When a free-standing rutile (P42/mnm) SnO2(110) slab with 6 cation layers (dopants in the second cation layer: 2 Ga for Sn and 1 O vacancy in a bare 2×1 cell of 43 Å²) is calculated with r2SCAN on r2SCAN+rVV10 geometries (remark: the same calculation in r2SCAN+rVV10 missed its lab check), the segregation energy from the film's middle (negative if favorable) is 0.039 eV per Ga.